| formula | system | theory | remark | typical distance from each Ca atom to its closest Ca neighbor [Å] | typical Ca-to-nearest-Si distance [Å] | typical distance from each Si atom to its closest Si neighbor [Å] |
|---|---|---|---|---|---|---|
| amorphous CaSi2 (a-CaSi2) | melted and then quenched | GGA-PBEsol | a learned potential made the glass | 3.62 | 2.93 | 2.37 |